Formula  System  Method  Remark  Lowest-formation-energy charge state at the VBM of monoclinic HfO$_2$ [e]  Lowest-formation-energy charge state for E$_F$ at the conduction band edge of m-HfO$_2$ [e]
an O vacancy with added H near the interface of monoclinic HfO2(001) on amorphous SiO2  0.8 Å into the monoclinic HfO2 from interface 2  hybrid DFT (HSE06)  one site in one model; shallow levels aren't counted; the passivant doesn't stay bonded at the defect; includes a wider rearrangement of the stack; its depth differs with its charge  3  -1